Formula, Space group, Case, Method, Remark, Result, observed
SSbSc2(11-20) surface, #160, 9.3 Å thick film, mBEEF, -, density of states within about 0.2 eV of the Fermi energy 0.326 states/eV per atom, -
As2GaIn2Sb, #164, -, PET-OMat-S (machine-learned potential), -, "elastic constant C44 27.33 GPa; Poisson's ratio νH in the Hill approximation 0.361; longitudinal sound speed in the polycrystalline material 3.422 km/s; speed of sound (shear waves, polycrystal) 1.596 km/s; elastic Debye temperature θD 185.7 K", -
Co2Nb2Rh, #127, "point defect Ag_{Rh}, substituted fraction x = 1/6", HSE06, -, energy of substitution 1.45 eV, -
SrMgAu5, I-4m2, -, PBEsol, -, density of states within about 0.2 eV of the Fermi energy 0.369 states/eV per atom; polycrystalline shear modulus in the Voigt-Reuss-Hill approximation 27.28 GPa; modulus of elasticity (Hill average) 75.11 GPa; elastic constant C11 139.0 GPa; elastic constant C12 94.53 GPa; elastic constant C13 66.70 GPa, -
Fe3Hf4Mn, #123, "point defect Hf_{Mn}[0], calculated in a cell of 32 atoms", r2SCAN, doubtful, density of states within about 0.4 eV of the Fermi energy 0.479 states/eV per atom; spin polarization near the Fermi level 18.54 %; net spin magnetization integrated over the cell 1.998 μB; max. atomic spin moment ms 0.942 μB, -
Cu2GaPdSc4(10-10) surface, #166, 5.3 Å thick film, r2SCAN, -, surface energy γ 1.52 J/m^2, -
Ti6SnSb2, P-62m, -, r2SCAN, -, cell length a 7.202 Å; c 3.807 Å; ρ 6.307 g/cc; mean NN distance 2.749 Å; shortest nearest-neighbor distance 2.652 Å, -
Au3Pd7(110) surface, #12, 7.6 Å thick film, optB88-vdW, -, vacuum work function 5.25 eV, -
B6CaW2, #71, "point defect N_{i}[0], calculated in a cell of 27 atoms", r2SCAN+rVV10, -, density of states within about 0.4 eV of the Fermi energy 0.253 states/eV per atom, -
HgPd(001) surface, #198, 5.2 Å thick film, r2SCAN, -, mean NN distance 2.676 Å; geometric slab thickness excluding atomic radii 3.298 Å; shortest nearest-neighbor distance 2.676 Å, -
spinel Mg2O4V, -, -, r2SCAN, -, spin polarization near the Fermi level 99.86 %; max. atomic spin moment ms 0.813 μB, -
alpha-Ga4GeO8, -, "point defect Se_{O} (next to 1 Ga and 2 Ge), substituted fraction x = 1/24", N12, -, theoretical largest energy gap near the Fermi level 2.130 eV; theoretical electronic gap between occupied and empty levels 2.130 eV, -
Ba3LaMg4(110) surface, #123, 8.8 Å thick film, HSEsol, doubtful: it includes the strain energy of another functional's geometry, surface energy γ 0.55 J/m^2, -
Ni2Pd9Te, #123, "point defect Mn_{Pd} (site 2 of 4), substituted fraction x = 1/18", r2SCAN, "doubtful: the cells may be in different spin or electronic states, so their differences needn't come from the stated change", energy of substitution -1.52 eV, -
CaH2PbO2Br2, Cm, "I substituting for Br (site 2 of 2), 1 in 8", BEEF-vdW, doubtful: it includes the strain energy of another functional's geometry, energy of substitution 0.62 eV, -
GeLaMn, #129, "point defect Ga_{Ge}, substituted fraction x = 1/8", r2SCAN, -, density of states within about 0.4 eV of the Fermi energy 0.590 states/eV per atom; spin polarization near the Fermi level -34.07 %; net spin magnetization integrated over the cell 30.88 μB; max. atomic spin moment ms 4.038 μB, -
ordered Hg0.5Zn0.5S0.5Se0.5, #17, "point defect In_{Hg}, substituted fraction x = 1/8", HSE06, -, theoretical largest energy gap near the Fermi level 1.075 eV; theoretical electronic gap between occupied and empty levels 0.000 eV, -
SrZnOTe, Cmc21, -, PBEsol, -, bulk modulus B 52 GPa, -
TiW2(001) surface, #139, 9.5 Å thick film, r2SCAN+SOC, -, vacuum work function 4.02 eV, -
As2BaCu4(10-10) surface, #166, 4.8 Å thick film, HSE06, -, theoretical energy gap 0.00 eV, -
ordered Cd0.25Hg0.75Se0.75S0.25, #160, -, PBEsol+D3(BJ), doubtful: it includes the strain energy of another functional's geometry, CdHg3Se4–CdHg3S4 mixing energy (P-43m endmembers as reference) 3.069 meV/atom, -
Ru6SiV5(010) surface, #65, 6.3 Å thick film, PBEsol, -, density of states within about 0.2 eV of the Fermi energy 1.039 states/eV per atom, -
InMg7Sn2(100) surface, #139, 4.8 Å thick film, HSE06, -, theoretical energy gap 0.00 eV, -
Mo2C, P-31m, "(10-10) surface, 13.5 Å film", PBEsol, -, vacuum work function 4.43 eV, Mo2C (phase not stated): work function 4.74 eV
Ge4SiSn, #1, "point defect Pb_{Sn} (next to 2 Ge and 2 Si), substituted fraction x = 1/4", r2SCAN+rVV10+SOC, -, density of states within about 0.4 eV of the Fermi energy 0.040 states/eV per atom, -
Ge7Ti4Zn, #119, "point defect Ge_{Ti}[0] (10-fold site), 48-atom supercell, elemental reference states", LDA, doubtful: it includes the strain energy of another functional's geometry, ΔEf 3.54 eV, -
AsBr6CdTl(11-20) surface, #149, 3.5 Å thick film, r2SCAN, -, electron affinity (EA) 4.31 eV, -
Cl3MnTl(001) surface, #62, 21.7 Å thick film, PBEsol, -, max. atomic spin moment ms 4.392 μB, -
ordered In0.4Ga0.2Al0.4As(100) surface, #5, 18.5 Å thick film, r2SCAN, -, surface energy γ 1.02 J/m^2, -
GaSBr, Pmn21, "sheet, 3 layers", LDA, -, electron affinity (EA) 4.15 eV, -
AsNb3P2(010) surface, #43, 10.7 Å thick film, BEEF-vdW, -, vacuum work function 4.15 eV, -
Zr4GaC3, P63/mmc, "neutral C vacancy (site 1 of 2), 48-atom cell", r2SCAN, -, average outward breathing displacement of the defect's nearest neighbours 0.104 Å; largest atomic shift in the host crystal 0.105 Å, -